{"formula": "CaLa3Al8", "sg": "No. 156", "xc": "r²SCAN+SOC", "density of states within about 0.4 eV of the Fermi level [states/eV per atom]": 0.557}
{"formula": "TaNbVN3", "sg": "Amm2", "xc": "DFT-PBEsol", "remark": "doubtful", "resistivity at 300 K [μΩ cm]": 40.7}